First-principles data

Crystal; Symmetry; Case; Method; Remark; Result
Bi2Cu3; P-3m1, trigonal; nanosheet, 3-layer; PBE+D3; -; WF 4.11 eV
IrO2; Cmmm; neutral O vacancy (site 2 of 2), under +1% of biaxial strain in the (110) plane, 24-atom cell, O-rich; DFT-PBEsol; -; formation energy 3.70 eV
Ca2CuO2Br2; -; S substituting for Br in a sheet, 1 in 8; PET-OMat-S (machine-learned potential); -; substitution energy 1.85 eV
Ga2Al2SnO8; C2/m; P substituting for O (next to 2 Al and 1 Sn), 6.25% P; DFT-PBE; -; "cell length a 12.03 Å; b 3.193 Å; lattice constant c 9.570 Å; mean dopant-site bond length (CN = 3) 2.343 Å; volume change per atom 7.656 %"
(11-20)-oriented ordered Ga0.5Al0.5N surface; R3m, rhombohedral; film 9.4 angstroms in thickness; PBE+D4; doubtful: it includes the strain energy of another functional's geometry; surface formation energy 2.48 J m-2
(10-10)-oriented TiWC2 surface; R-3m, rhombohedral; film 4.4 angstroms in thickness; DFT-PBEsol; doubtful: it includes the strain energy of another functional's geometry; surface formation energy 3.90 J m-2
ordered MgAl0.5In0.5; P2/m, monoclinic; neutral Al interstitial (Al_i), 32-atom supercell, elemental reference states; DFT-PBEsol; doubtful; formation energy 1.05 eV
MnCsSb; P4/nmm, tetragonal; neutral B interstitial (B_i), 24-atom supercell, elemental reference states; DFT (LDA); doubtful: it includes the strain energy of another functional's geometry; formation energy 1.48 eV
silver bismuth sulfide (AgBiS2); R-3m, rhombohedral; (11-20) surface, film 6.1 angstroms in thickness; DFT (LDA); -; WF 4.74 eV
NbWMo; Fmm2; (010) surface, 4.5 Å film; PET-OMat-S (machine-learned potential); -; surface formation energy 2.63 J m-2
ditantalum silicide (Ta2Si); I4/mcm, tetragonal; (101) surface, film 3.9 angstroms in thickness; DFT-PBE; -; surface formation energy 2.43 J m-2
Al5TaTi2; P4/mmm, tetragonal; neutral Al-site vacancy (V_Al) (next to 8 Al and 4 Ti), 32-atom supercell, elemental reference states; PET-OMAD-S (machine-learned potential); -; formation energy 1.76 eV